Computed values

HgZn3Te4 (space group P-43m) was studied in r²SCAN (remark: without LO-TO splitting), where its top zone-centre optical mode equals 173 1/cm. Within LDA, Zr6BSi2 (space group P-62m, hexagonal) is found to have an electronic density of states near the Fermi level (within about 0.2 eV) of 0.853 states/eV per atom. Within GGA-PBEsol, Pd3In (space group Pm-3m, cubic) (-1.6% uniaxial deformation along [110]) is found to have a minimum optical phonon frequency ω_min at the Γ point (imaginary modes negative) of 122.4 1/cm. Within r²SCAN, WPd2 (space group Immm, orthorhombic) is found to have a maximum first-shell Pd–neighbour separation r_max of 2.777 Å. Within HSE06+D3, iodine bromide (space group Cmcm, orthorhombic) (at the lattice parameters of ICl) is found to have a calculated lowest direct bandgap of 2.735 eV. Hg5Se4Te (space group R3m) (on the lattice of Cd5Se4Te) was studied in r²SCAN, where its minimum optical phonon frequency ω_min at the Γ point (imaginary modes negative) equals 13.33 1/cm. Within WC, SrRuZnH6 (space group R3m, rhombohedral) is found to have a harmonic mean of the directional hole effective masses of 5.251 m0. ordered ZnS0.25Te0.75 (space group R3m, rhombohedral) was studied in HSE, where its formation energy from the elements equals -0.7 eV atom⁻¹. PbSnAs2 (space group I-42d, tetragonal) (at the lattice parameters of CdSnAs2) was studied in GGA-PBEsol, where its electronic density of states near the Fermi level (within about 0.2 eV) equals 0.466 states/eV per atom. Within HSE06+BSE, ordered In0.5Ga0.5AlO3 (space group R-3, rhombohedral) (+0.5% uniaxial deformation along [0001]) is found to have a BSE refractive index at 589 nm of 1.954. Within PBEsol+DMFT, TiSi2-type RuAl2 ((001)-plane biaxial strain: -3%) is found to have a largest lasting magnetic moment of any d shell in the paramagnetic regime of 0.037 Bohr magnetons and an instantaneous d-shell moment (maximum over sites) of 1.386 Bohr magnetons. Within GGA-PBEsol, ordered Sn0.5Ge0.5S2 (space group Pc, monoclinic) is found to have a formation energy from the elements of -0.3 eV atom⁻¹. Within HSE, ScPd2Ga (space group P4/mmm, tetragonal) is found to have a bulk modulus B of 132 GPa. Within rVV10, ordered ZrTe0.5Se0.5 (space group Imma, orthorhombic) is found to have a volume of 25 Å3/atom. CuAl7 (space group P4/mmm, tetragonal) (at the lattice parameters of AgAl7) was studied in LDA+SOC (remark: doubtful), where its electronic density of states near the Fermi level (within about 0.2 eV) equals 0.378 states/eV per atom. MgZn2SSe2 (space group Imm2, orthorhombic) was studied in GGA-PBEsol, where its ε(0) equals 9. Al2GaB2P5 (space group Cm) (+4.5% uniaxial strain along [010], other dimensions held) was studied in GGA-PBEsol, where its strain energy Es equals 18.36 meV/atom and its uniaxial stress σ (positive in tension) equals 7.611 GPa. FrRb2TaO4 (space group I-42m, tetragonal) was studied in LDA, where its calculated lowest direct bandgap equals 3.401 eV. Within r2SCAN+D3(BJ), beryllium telluride (space group F-43m, cubic) is found to have a direction-averaged optical dielectric constant of 6.917, an orientationally averaged refractive index in the long-wavelength limit of 2.630 and an optical birefringence (extraordinary minus ordinary) of 0.000. As measured, it has an electronic permittivity of 7 (zinc blende, 298 K, infrared reflection) and a refractive index of 2.65 (at 589 nm). Within r²SCAN, ordered Sc0.5Al0.5N (space group P3m1, trigonal) (-1.5% uniaxial deformation along [11-20]) is found to have a minimum optical phonon frequency ω_min at the Γ point (imaginary modes negative) of 203.3 1/cm, a lattice thermal conductivity (κxx + κyy + κzz)/3 at 300 K of 73.53 W m⁻¹ K⁻¹, a lattice contribution to the thermal conductivity normal to the c axis at 300 K of 81.60 W m⁻¹ K⁻¹, a lattice thermal conductivity in the c direction at 300 K of 57.37 W m⁻¹ K⁻¹ and an average κL at 300 K (isotopically pure) of 73.56 W m⁻¹ K⁻¹. Within r²SCAN, calcium monoaluminate (space group P21/m, monoclinic) (+2.4% uniaxial deformation along [100]) is found to have a calculated VBM–CBM gap of 5.8 eV. Ca2FeCo3Si2P2 (space group C2, monoclinic) ((001)-plane biaxial strain: -1.2%) was studied in mTASK, where its calculated VBM–CBM gap equals 0.0 eV. Ti5Pt3 (space group P-4m2, tetragonal) was studied in BLYP (remark: doubtful: it includes the strain energy of another functional's geometry), where its formation energy from the elements equals -0.8 eV atom⁻¹. Within HSEsol, Hg4STe3 (space group R3m) is found to have a volume of 32 Å3/atom.